Relaxed structures from a DFT study of N on O's site near the interface of amorphous HfO2 on amorphous InGaZn4O7

They can include metastable forms and reference structures, such as a clean host or a free molecule. Learned potentials proposed many of the starting structures, and made any amorphous part.

A periodic cell (Ga11Hf40In11NO156Zn44, charge +2, net moment 1 μB), relaxed in r2SCAN:
263
Lattice="11 0 0 0 11 0 0 0 26.5684" pbc="T T T"
O 4.436 8.535 0.057
O 2.944 6.372 0.633
O 10.941 7.094 0.564
In 1.521 2.503 0.901
O 6.803 8.928 0.875
O 9.727 9.473 0.88
Zn 7.38 7.068 1.072
Zn 0.159 10.744 1.179
O 6.187 5.542 1.322
O 1.922 9.925 1.285
Zn 5.887 1.74 1.424
O 1.178 4.459 1.434
Zn 2.906 8.311 1.421
O 5.167 10.911 1.482
In 7.989 10.48 1.6
Zn 4.443 5.976 1.999
Zn 3.332 0 2.149
O 10.872 1.549 2.056
Zn 10.159 7.889 2.211
O 7.801 1.412 2.317
O 2.654 1.811 2.486
O 5.381 3.224 2.528
Zn 5.571 9.074 2.511
O 8.898 4.096 2.645
Zn 6.922 4.324 2.706
O 8.418 7.215 2.748
Ga 9.295 2.333 2.809
O 4.225 7.774 2.839
Zn 1.455 5.156 3.184
O 3.438 5.394 3.591
O 0.115 6.502 3.632
O 7.043 9.921 3.566
Zn 0.987 1.828 3.747
In 3.754 3.196 3.753
O 10.271 9.172 3.897
O 3.988 10.558 3.989
In 9.034 5.697 4.111
Zn 5.788 0.213 4.375
O 1.722 3.52 4.407
O 9.96 1.864 4.538
O 2.192 8.35 4.536
Zn 8.224 8.736 4.542
O 7.091 4.853 4.613
Ga 3.587 7.005 4.63
Ga 0.41 7.944 4.76
Zn 10.164 10.928 4.753
O 5.047 2.047 5.019
O 1.277 0.283 5.091
Ga 2.748 10.014 5.17
Zn 6.393 3.339 5.5
O 8.28 7.18 5.657
O 5.064 7.376 5.662
O 10.058 4.956 5.844
Zn 1.058 4.691 5.895
Zn 9.574 3.068 6.129
Zn 6.525 6.127 6.086
O 8.883 10.335 6.089
O 2.411 6.096 6.217
O 6.015 10.831 6.362
Ga 1.188 1.351 6.644
O 0.105 7.924 6.564
O 7.783 2.399 6.729
Zn 5.371 8.965 6.722
Zn 4.687 1.293 6.764
Ga 7.699 0.481 6.928
O 0.49 3.01 6.911
O 5.35 4.494 6.867
O 3.302 9.468 6.877
In 9.47 6.568 7.32
O 2.86 1.111 7.379
Zn 10.234 9.557 7.386
Zn 3.71 5.292 7.48
Zn 1.994 7.671 7.544
O 0.051 0.337 7.683
O 7.632 5.513 7.953
O 6.354 8.332 8.319
In 6.574 3.652 8.425
O 5.229 2.013 8.498
Ga 2.673 10.461 8.461
O 7.7 0.264 8.74
Zn 0.652 3.892 8.714
O 10.701 5.579 8.722
O 9.408 8.382 8.745
O 3.477 6.907 8.822
O 1.424 9.122 8.801
O 2.616 4.155 8.875
Zn 3.321 2.364 9.207
Ga 0.232 0.936 9.431
Zn 4.64 8.359 9.413
Zn 5.75 0.539 9.617
In 6.748 6.459 9.585
O 4.196 10.25 9.588
O 2.041 0.788 9.812
O 10.674 2.611 9.802
In 7.717 9.344 9.785
O 5.343 4.906 10.021
In 10.951 8.952 10.321
Zn 8.265 1.364 10.42
O 7.362 3.128 10.408
In 3.284 5.526 10.442
O 10.099 10.889 10.376
Ga 10.288 5.926 10.455
O 6.061 8.007 10.822
O 8.434 6.13 10.87
O 4.072 2.108 11.044
O 0.549 7.117 11.073
O 6.907 10.989 11.091
Zn 5.57 3.374 11.371
In 3.321 0 11.525
O 8.941 8.871 11.494
Zn 8.419 4.277 11.631
O 10.416 4.564 11.717
Zn 10.764 2.638 11.76
O 1.58 9.807 11.919
O 2.286 4.619 12.078
O 3.709 6.905 12.084
Zn 2.069 7.969 12.179
Zn 9.392 10.642 12.231
O 9.075 1.619 12.292
Zn 2.739 2.694 12.382
Zn 8.305 7.388 12.538
Ga 5.175 7.96 12.511
O 4.696 9.736 12.577
Zn 6.351 10.803 12.931
O 1.023 1.835 12.953
Zn 0.56 5.467 13.058
O 5.141 4.03 13.18
O 6.53 7.057 13.406
O 3.725 0.939 13.472
O 8.18 4.129 13.562
Zn 3.475 5.141 13.626
Zn 1.032 10.879 13.675
O 6.529 1.63 13.786
O 1.377 7.137 13.784
Ga 8.258 2.297 13.858
O 9.529 6.679 13.899
O 10.19 9.995 13.865
Zn 6.485 5.114 13.961
Zn 10.727 8.146 14.311
O 7.134 9.616 14.277
O 2.953 3.224 14.38
O 10.921 4.292 14.627
Zn 4.061 10.264 14.598
Hf 4.795 2.248 14.679
O 4.482 8.233 14.772
O 2.159 9.745 14.894
Hf 1.126 2.715 14.958
O 9.283 1.547 15.19
Hf 9.269 5.262 15.348
Hf 8.715 10.38 15.34
Hf 2.546 7.728 15.431
O 3.092 5.773 15.462
Hf 6.486 7.872 15.496
O 0.956 0.886 15.587
O 7.258 5.922 15.602
O 4.745 0.713 16.046
O 5.097 3.775 16.083
O 8.436 8.389 16.107
O 8.151 3.771 16.237
O 0.604 7.983 16.163
O 7.502 0.488 16.552
O 10.208 10.053 16.601
O 1.821 3.329 16.781
Hf 1.274 10.307 16.841
O 5.395 6.584 17.02
O 5.862 9.132 16.997
Hf 3.389 4.63 17.137
O 9.792 6.061 17.147
O 2.856 8.786 17.229
Hf 8.704 2.082 17.25
Hf 6.583 4.74 17.368
Hf 10.026 8.098 17.422
Hf 5.833 0.093 17.655
O 10.228 3.518 17.98
O 1.936 0.712 18.072
Hf 4.473 7.958 18.15
O 10.171 1.065 18.3
O 2.979 6.242 18.343
O 7.282 2.962 18.412
Hf 0.919 2.328 18.481
O 4.907 4.312 18.544
O 0.251 9.44 18.638
O 7.69 5.887 18.804
O 8.688 8.724 18.921
O 7.557 0.419 19.021
O 4.784 9.868 19.003
O 2.401 3.778 19.126
O 5.029 1.488 19.195
Hf 9.634 5.088 19.162
O 0.347 6.9 19.382
Hf 9.393 10.658 19.578
O 5.561 7.362 19.814
Hf 4.172 3.19 20.061
Hf 1.864 5.655 20.05
Hf 7.626 7.548 20.125
Hf 1.093 8.758 20.301
Hf 7.293 2.055 20.377
O 0.136 4.485 20.446
O 0.727 1.928 20.512
O 8.731 3.698 20.456
O 2.446 10.267 20.584
Hf 4.384 10.978 20.568
O 2.744 7.524 20.768
O 9.107 1.243 20.881
O 9.105 6.485 20.893
O 10.954 10.375 21.032
O 5.876 3.449 21.093
O 3.341 1.65 21.299
O 3.376 4.809 21.329
O 8.427 9.636 21.347
O 6.213 0.507 21.386
Hf 10.225 2.846 21.522
Hf 4.717 7.397 21.677
Hf 1.608 0.633 21.871
O 4.772 9.429 21.893
O 6.789 7.953 22.054
O 0.088 8.177 22.087
O 1.229 5.938 22.35
O 5.838 5.886 22.644
Hf 10.079 6.459 22.644
Hf 6.701 9.992 22.586
O 7.593 2.425 22.747
Hf 9.932 9.988 22.818
O 0.945 3.303 22.944
O 10.775 1.021 22.983
Hf 6.301 3.963 22.997
Hf 2.526 4.466 23.144
O 9.504 4.462 23.081
O 1.825 9.756 23.127
N 8.317 5.155 23.162
O 3.688 7.344 23.427
Hf 1.7 7.734 23.44
O 4.371 3.447 23.61
O 8.982 8.008 23.62
O 8.267 10.779 23.685
O 2.224 1.075 23.874
Hf 7.071 7.068 24.056
O 5.683 0.618 24.258
O 6.233 8.856 24.453
Hf 7.644 1.447 24.627
Hf 0.436 2.219 24.64
O 0.059 6.799 24.558
O 10.767 9.664 24.735
O 2.427 5.643 24.771
Hf 4.009 1.845 24.883
O 7.19 3.595 25.082
Hf 1.862 10.343 25.133
O 9.482 2.017 25.154
O 5.643 6.052 25.231
O 2.145 8.327 25.331
Zn 9.039 3.963 25.423
O 2.293 2.969 25.544
Hf 3.926 7.032 25.488
O 10.903 4.114 25.628
Hf 9.884 8.101 25.683
O 8.223 6.931 25.818
O 3.676 10.981 25.757
Hf 5.583 10.131 26.054
O 0.829 0.829 26.164
O 7.238 0.389 26.349
O 5.029 2.602 26.387
Zn 5.869 4.368 26.351
Hf 1.068 5.634 26.363

A periodic cell (Ga11Hf40In11NO156Zn44, charge +1, net moment 2 μB), relaxed in r2SCAN:
263
Lattice="11 0 0 0 11 0 0 0 26.5684" pbc="T T T"
O 4.404 8.59 0.131
O 10.934 7.08 0.536
O 2.949 6.446 0.676
In 1.47 2.496 0.891
O 6.792 8.939 0.903
O 9.727 9.466 0.858
Zn 7.372 7.083 1.097
Zn 0.153 10.755 1.096
O 6.187 5.547 1.326
Zn 5.926 1.774 1.441
O 1.896 9.958 1.4
O 1.263 4.462 1.49
Zn 2.882 8.349 1.469
O 5.183 10.957 1.515
In 8.008 10.482 1.591
O 10.861 1.545 2.045
Zn 4.44 6 1.992
Zn 3.338 0.04 2.16
Zn 10.174 7.896 2.174
O 7.809 1.417 2.314
O 2.636 1.835 2.497
O 5.386 3.241 2.548
Zn 5.563 9.106 2.515
O 8.901 4.107 2.678
Zn 6.925 4.349 2.709
Ga 9.3 2.345 2.795
O 8.432 7.239 2.771
O 4.242 7.789 2.878
Zn 1.477 5.172 3.23
O 3.459 5.408 3.617
O 0.122 6.513 3.64
O 7.057 9.938 3.572
Zn 0.99 1.836 3.742
In 3.748 3.205 3.75
O 10.268 9.18 3.896
O 4.002 10.571 4.004
In 9.05 5.703 4.121
Zn 5.803 0.226 4.378
O 1.73 3.522 4.445
O 9.969 1.875 4.53
Zn 8.229 8.698 4.473
O 7.096 4.876 4.623
Ga 3.615 7.03 4.628
O 2.198 8.357 4.558
Zn 10.157 10.936 4.735
Ga 0.41 7.961 4.76
O 5.053 2.057 5.024
O 1.281 0.292 5.098
Ga 2.753 10.027 5.171
Zn 6.388 3.358 5.49
O 8.289 7.193 5.665
O 5.065 7.384 5.705
Zn 1.065 4.695 5.921
O 10.066 4.966 5.86
Zn 9.579 3.074 6.119
Zn 6.538 6.143 6.097
O 8.901 10.376 6.102
O 2.406 6.105 6.247
O 6.024 10.845 6.374
Ga 1.195 1.358 6.645
O 0.106 7.941 6.568
O 7.786 2.421 6.733
Zn 5.381 8.985 6.739
Zn 4.693 1.304 6.765
Ga 7.706 0.502 6.935
O 0.481 3.007 6.928
O 5.359 4.504 6.874
O 3.31 9.49 6.883
In 9.479 6.581 7.326
O 2.868 1.133 7.391
Zn 10.223 9.571 7.377
Zn 3.724 5.308 7.481
Zn 2.004 7.679 7.545
O 0.092 0.323 7.702
O 7.638 5.534 7.965
O 6.363 8.351 8.342
In 6.592 3.663 8.42
O 5.244 2.025 8.498
Ga 2.679 10.47 8.464
O 7.714 0.28 8.748
Zn 0.657 3.898 8.723
O 10.701 5.582 8.732
O 3.499 6.914 8.836
O 9.417 8.395 8.751
O 1.459 9.111 8.823
O 2.62 4.162 8.877
Zn 3.332 2.372 9.202
Ga 0.246 0.942 9.441
Zn 4.648 8.371 9.439
Zn 5.76 0.554 9.623
In 6.749 6.472 9.6
O 4.208 10.264 9.59
O 2.052 0.793 9.823
O 10.684 2.615 9.814
In 7.724 9.356 9.795
O 5.354 4.909 10.022
In 10.962 8.956 10.316
Zn 8.28 1.371 10.424
O 7.378 3.136 10.407
In 3.296 5.527 10.442
O 10.113 10.893 10.385
Ga 10.292 5.931 10.465
O 6.061 8.01 10.85
O 8.439 6.137 10.877
O 4.084 2.114 11.036
O 0.555 7.121 11.074
O 6.918 10.998 11.095
Zn 5.583 3.373 11.36
In 3.333 0.003 11.522
O 8.949 8.878 11.5
Zn 8.422 4.286 11.64
O 10.421 4.57 11.727
Zn 10.776 2.646 11.771
O 1.591 9.81 11.921
O 2.291 4.611 12.07
O 3.718 6.902 12.096
Zn 2.075 7.971 12.176
Zn 9.413 10.643 12.241
O 9.089 1.619 12.292
Zn 2.753 2.688 12.391
Zn 8.303 7.399 12.545
Ga 5.176 7.964 12.556
O 4.71 9.751 12.582
Zn 6.376 10.797 12.938
O 1.027 1.841 12.969
Zn 0.572 5.468 13.065
O 5.149 4.029 13.162
O 6.545 7.045 13.418
O 3.718 0.958 13.455
O 8.184 4.126 13.568
Zn 3.493 5.149 13.597
Zn 1.048 10.884 13.682
O 6.544 1.63 13.78
O 1.389 7.139 13.781
Ga 8.273 2.292 13.858
O 9.547 6.685 13.886
O 10.208 9.997 13.876
Zn 6.483 5.103 13.98
Zn 10.744 8.147 14.319
O 7.155 9.607 14.283
O 2.959 3.231 14.396
O 10.939 4.292 14.638
Zn 4.078 10.279 14.596
Hf 4.809 2.252 14.671
O 4.511 8.231 14.737
O 2.181 9.747 14.883
Hf 1.141 2.713 14.976
O 9.309 1.549 15.186
Hf 9.284 5.276 15.342
O 3.117 5.779 15.425
Hf 2.574 7.736 15.421
Hf 8.734 10.358 15.36
Hf 6.5 7.863 15.521
O 0.976 0.881 15.603
O 7.265 5.914 15.614
O 4.76 0.707 16.02
O 5.118 3.785 16.037
O 8.458 8.373 16.113
O 8.202 3.783 16.248
O 0.635 7.979 16.159
O 7.522 0.488 16.541
O 10.23 10.034 16.622
O 1.84 3.324 16.81
Hf 1.297 10.292 16.854
O 5.382 6.58 17.023
O 5.868 9.117 17.012
Hf 3.399 4.64 17.089
O 9.816 6.048 17.131
Hf 8.723 2.08 17.227
O 2.889 8.783 17.202
Hf 6.602 4.739 17.38
Hf 10.067 8.063 17.444
Hf 5.837 0.083 17.659
O 1.943 0.697 18.087
O 10.256 3.535 18.077
Hf 4.465 7.94 18.188
O 10.153 1.053 18.302
O 7.245 2.887 18.347
O 2.967 6.225 18.303
Hf 0.914 2.308 18.51
O 4.883 4.281 18.498
O 0.299 9.409 18.648
O 7.693 5.84 18.768
O 8.737 8.676 18.926
O 7.505 0.313 19.006
O 4.735 9.882 18.979
O 5.065 1.492 19.201
O 2.315 3.793 19.226
Hf 9.577 5.113 19.188
O 0.292 6.852 19.359
Hf 9.367 10.618 19.567
O 5.622 7.41 19.833
Hf 4.176 3.22 20.068
Hf 1.874 5.682 20.055
Hf 7.218 1.996 20.317
Hf 7.645 7.673 20.275
O 8.66 3.639 20.399
Hf 1.07 8.774 20.353
O 0.638 1.992 20.524
O 2.774 7.578 20.601
O 2.386 10.316 20.571
Hf 4.34 10.974 20.558
O 10.964 4.677 20.744
O 8.997 1.138 20.861
O 8.973 6.41 20.972
O 5.888 3.418 21.089
O 10.886 10.346 21.066
O 3.325 1.674 21.223
O 3.563 4.98 21.215
O 8.343 9.531 21.294
O 6.157 0.518 21.415
Hf 10.04 2.751 21.566
Hf 4.682 7.378 21.669
Hf 1.578 0.708 21.864
O 4.7 9.442 21.895
O 6.7 7.991 22.146
O 10.988 8.026 22.067
O 1.43 5.971 22.305
Hf 10.302 5.966 22.427
O 7.778 2.487 22.7
O 5.78 5.885 22.652
Hf 6.592 10.045 22.685
Hf 9.864 9.873 22.839
O 10.813 1.145 22.958
O 1.571 3.274 22.974
Hf 6.463 4.012 22.964
O 1.72 9.744 23.05
Hf 2.882 4.646 23.143
O 10.176 4.027 23.202
N 8.285 5.354 23.343
O 3.588 7.276 23.385
Hf 1.573 7.747 23.471
O 4.552 3.459 23.634
O 8.268 10.868 23.587
O 2.308 1.026 23.839
O 8.831 8.238 23.764
Hf 7.057 7.116 24.099
O 5.72 0.573 24.235
Hf 0.536 2.381 24.549
O 10.985 6.725 24.458
O 6.08 8.869 24.504
Hf 7.725 1.482 24.662
O 10.791 9.644 24.715
Hf 4.056 1.867 24.886
O 2.46 5.638 24.867
O 7.216 3.618 25.006
Zn 9.15 4.064 24.985
O 9.531 2.064 25.122
Hf 1.851 10.407 25.061
O 5.598 6.103 25.26
O 2.143 8.383 25.314
Hf 3.898 7.12 25.498
O 2.407 2.891 25.636
Hf 9.856 8.07 25.619
O 10.992 4.075 25.732
O 3.674 0.012 25.776
O 8.19 6.932 25.864
O 0.801 0.859 26.081
Hf 5.567 10.164 26.087
O 7.291 0.362 26.326
Zn 5.925 4.407 26.302
O 5.181 2.583 26.353
Hf 1.095 5.618 26.418

A periodic cell (Ga11Hf40In11NO156Zn44, charge +3), relaxed in r2SCAN:
263
Lattice="11 0 0 0 11 0 0 0 26.5684" pbc="T T T"
O 4.421 8.526 0.074
O 10.939 6.984 0.53
O 3.036 6.385 0.623
In 1.51 2.527 0.946
O 9.788 9.407 0.876
O 6.761 8.907 0.975
Zn 7.416 7.084 1.11
O 1.971 9.943 1.191
Zn 0.173 10.717 1.204
Zn 6.077 1.702 1.319
O 6.236 5.547 1.293
Zn 2.951 8.328 1.442
O 1.327 4.501 1.525
O 5.182 10.969 1.458
In 8.059 10.391 1.633
Zn 4.501 5.983 1.992
Zn 3.368 0.029 2.126
O 10.899 1.534 2.054
Zn 10.206 7.841 2.184
O 7.866 1.361 2.294
O 5.355 3.2 2.279
O 2.649 1.789 2.527
O 8.906 4.071 2.592
Zn 5.564 9.099 2.598
Zn 6.91 4.273 2.663
Ga 9.327 2.315 2.81
O 8.462 7.215 2.763
O 4.237 7.764 2.854
Zn 1.522 5.176 3.28
O 3.532 5.373 3.601
O 0.143 6.509 3.624
O 7.08 9.924 3.593
In 3.814 3.187 3.67
Zn 1.019 1.842 3.777
O 10.294 9.183 3.888
O 4.038 10.523 3.961
In 9.049 5.673 4.092
Zn 5.828 0.236 4.361
O 1.789 3.518 4.439
O 9.995 1.866 4.536
O 7.086 4.841 4.547
O 2.212 8.349 4.526
Ga 3.616 6.998 4.639
Zn 8.265 8.731 4.559
Ga 0.427 7.953 4.753
Zn 10.195 10.926 4.762
O 5.106 2.069 4.949
O 1.308 0.277 5.092
Ga 2.781 10.011 5.15
Zn 6.442 3.347 5.513
O 8.292 7.155 5.649
O 5.093 7.39 5.661
O 10.08 4.949 5.825
Zn 1.088 4.68 5.912
Zn 9.603 3.065 6.136
Zn 6.542 6.127 6.06
O 8.902 10.331 6.086
O 2.438 6.103 6.2
O 6.029 10.857 6.351
Ga 1.216 1.356 6.638
O 0.119 7.919 6.557
Zn 4.709 1.333 6.72
O 7.812 2.403 6.719
Zn 5.394 8.985 6.713
O 5.378 4.502 6.847
Ga 7.72 0.484 6.919
O 0.506 3.01 6.918
O 3.325 9.476 6.863
In 9.486 6.564 7.312
O 2.893 1.127 7.361
Zn 10.262 9.557 7.384
Zn 3.736 5.297 7.465
Zn 2.01 7.678 7.531
O 0.065 0.347 7.668
O 7.647 5.518 7.952
O 6.371 8.35 8.316
In 6.59 3.668 8.425
Ga 2.688 10.469 8.439
O 5.247 2.029 8.47
O 7.714 0.277 8.731
Zn 0.662 3.897 8.719
O 10.702 5.576 8.724
O 9.422 8.386 8.739
O 3.487 6.914 8.808
O 1.435 9.132 8.782
O 2.627 4.164 8.85
Zn 3.333 2.371 9.181
Ga 0.234 0.943 9.418
Zn 4.647 8.369 9.395
Zn 5.759 0.546 9.586
In 6.753 6.473 9.574
O 4.205 10.26 9.573
O 2.045 0.793 9.787
O 10.685 2.618 9.805
In 7.732 9.356 9.773
O 5.344 4.918 10.003
In 10.959 8.959 10.304
Zn 8.266 1.377 10.41
O 7.367 3.141 10.409
In 3.28 5.528 10.419
O 10.105 10.892 10.366
Ga 10.285 5.934 10.455
O 6.051 8.012 10.817
O 8.43 6.144 10.869
O 4.065 2.118 11.019
O 0.555 7.123 11.057
O 6.907 10.997 11.073
Zn 5.565 3.375 11.342
In 3.318 0.01 11.492
O 8.936 8.879 11.493
Zn 8.409 4.298 11.639
O 10.408 4.58 11.73
Zn 10.77 2.655 11.757
O 1.576 9.821 11.915
O 2.276 4.607 12.06
O 3.696 6.898 12.087
Zn 2.056 7.976 12.17
Zn 9.392 10.65 12.215
O 9.081 1.63 12.279
Zn 2.746 2.695 12.396
Zn 8.274 7.4 12.531
Ga 5.161 7.969 12.494
O 4.675 9.748 12.575
Zn 6.351 10.796 12.905
O 1.012 1.859 12.978
O 5.125 4.023 13.15
Zn 0.554 5.474 13.067
O 3.694 0.979 13.435
O 6.498 7.06 13.41
Zn 3.492 5.182 13.546
O 8.163 4.143 13.575
Zn 1.02 10.897 13.662
O 6.529 1.625 13.765
Ga 8.25 2.308 13.827
O 1.341 7.163 13.776
O 9.496 6.709 13.903
O 10.169 10.028 13.873
Zn 6.457 5.109 13.971
Zn 10.699 8.174 14.287
O 7.094 9.628 14.286
O 2.945 3.252 14.453
Hf 4.796 2.249 14.646
Zn 4.043 10.286 14.574
O 10.914 4.318 14.659
O 4.453 8.259 14.775
O 2.14 9.776 14.892
Hf 1.107 2.723 14.969
O 9.257 1.575 15.188
Hf 8.679 10.4 15.334
Hf 9.256 5.303 15.357
O 3.102 5.815 15.368
Hf 2.516 7.765 15.417
Hf 6.436 7.877 15.497
O 0.926 0.903 15.624
O 7.224 5.934 15.613
O 4.722 0.709 16.011
O 5.126 3.796 16.011
O 8.389 8.413 16.102
O 0.565 8.034 16.154
O 8.176 3.819 16.281
O 7.474 0.513 16.558
O 10.157 10.091 16.623
O 1.774 3.324 16.832
Hf 1.227 10.303 16.843
Hf 3.362 4.616 16.963
O 5.349 6.575 17.035
O 5.814 9.114 17.019
Hf 8.681 2.097 17.216
O 9.764 6.084 17.166
O 2.815 8.777 17.23
Hf 6.552 4.766 17.372
Hf 9.955 8.107 17.395
Hf 5.784 0.069 17.634
O 1.863 0.682 18.134
O 10.197 3.564 18.164
O 2.904 6.173 18.237
Hf 4.409 7.94 18.184
O 10.085 1.081 18.345
O 7.213 2.898 18.361
O 4.791 4.263 18.448
Hf 0.844 2.304 18.534
O 0.209 9.403 18.653
O 7.649 5.848 18.828
O 8.685 8.703 18.937
O 7.474 0.311 19.031
O 4.685 9.872 18.986
O 4.983 1.467 19.162
O 2.21 3.757 19.257
Hf 9.508 5.106 19.275
O 0.28 6.816 19.493
Hf 9.331 10.633 19.605
O 5.589 7.424 19.824
Hf 4.066 3.169 19.971
Hf 1.908 5.69 19.988
Hf 7.195 1.983 20.27
Hf 7.595 7.673 20.254
Hf 1.056 8.749 20.299
O 8.593 3.634 20.519
O 2.823 7.564 20.502
Hf 4.301 10.98 20.546
O 0.563 2.002 20.601
O 2.361 10.269 20.616
O 8.965 1.191 20.941
O 5.825 3.431 20.931
O 10.859 4.67 20.904
O 8.92 6.453 21.037
O 10.885 10.347 21.088
O 3.232 1.661 21.238
O 3.429 4.819 21.259
O 8.342 9.57 21.32
O 6.11 0.545 21.397
Hf 10.034 2.791 21.666
Hf 4.665 7.452 21.659
Hf 1.531 0.636 21.892
O 4.675 9.481 21.904
O 6.687 8.042 22.13
O 0.069 8.107 22.078
O 1.45 6.046 22.278
Hf 10.35 6.139 22.404
O 5.776 5.924 22.54
Hf 6.546 10.083 22.699
Hf 6.148 3.981 22.77
Hf 9.815 9.854 22.832
O 7.445 2.456 22.925
O 10.724 1.06 23.017
O 0.905 3.435 23.095
Hf 2.571 4.494 23.097
O 1.85 9.793 23.189
O 9.28 4.57 23.34
O 3.609 7.403 23.4
O 4.335 3.394 23.521
Hf 1.618 7.805 23.51
O 8.973 7.931 23.596
N 7.951 4.929 23.748
O 8.239 10.801 23.694
O 2.241 1.135 23.875
Hf 7.103 7.063 24.013
O 5.729 0.427 24.218
O 0.075 6.646 24.471
O 6.122 8.786 24.509
Hf 0.461 2.127 24.648
Hf 7.599 1.462 24.717
O 10.782 9.565 24.679
O 2.541 5.55 24.793
Hf 4.111 1.821 24.865
O 7.716 4.212 24.998
O 9.472 2.064 25.187
O 5.622 6.001 25.15
Hf 1.924 10.327 25.225
Hf 3.978 7.058 25.424
O 2.095 8.282 25.407
Hf 9.914 7.982 25.609
Zn 9.438 3.994 25.678
O 3.738 10.979 25.728
O 0.271 3.893 25.836
O 5.823 2.541 25.889
O 2.73 2.803 25.86
O 8.17 7.053 25.853
Hf 5.628 10.061 26.094
O 0.835 0.797 26.16
Zn 6.043 4.451 26.276
O 7.327 0.258 26.364
Hf 1.244 5.638 26.444
